Compound  Symmetry  Case  Method  Remark  Result
MnB3  C2/m, monoclinic  -  mTASK  -  density of states within about 0.4 eV of the Fermi level 0.184 states/eV per atom; spin polarisation near the Fermi level 7.01 %; largest spin moment on one atom 2.062 μB
NpOS  P4/nmm, tetragonal  -  DFT-HSE06  -  net magnetic moment 1.00 μB per atom
Sc2Co3Al  P63/mmc, hexagonal  -  DFT-PBEsol  -  lowest optical phonon at the zone centre (negative if imaginary) 102.0 cm⁻¹
BaAg2GeSeS3  Cm, monoclinic  -  DFT-PBEsol  -  mean electron effective mass 0.18 electron masses
Cs2Cu3HfF12  R-3m, rhombohedral  neutral cesium self-interstitial, 36-atom supercell  WC  not the ground state; doubtful  net spin moment of the cell 0.082 μB; largest spin moment on one atom 0.037 μB
CaNiSi3  I4mm, tetragonal  (100) slab, 6.1 Å thick layer  DFT-r2SCAN  -  mean distance to the nearest neighbour 2.423 Å; distance between the film's outermost nuclei 4.186 Å; shortest distance between two atoms 2.215 Å
CoAg  R-3m, rhombohedral  ruthenium substituting for cobalt, 1/16 substitution  DFT-PBEsol  -  lattice constant a 2.673 Å; lattice constant c 13.41 Å; mean distance from the doped site to its 12 nearest neighbours 2.722 Å; change in volume per atom 0.784 %
MoIr8  I4/mmm  (100) surface, 4.1 Å film  SG4  -  density of states within about 0.2 eV of the Fermi level 1.147 states/eV per atom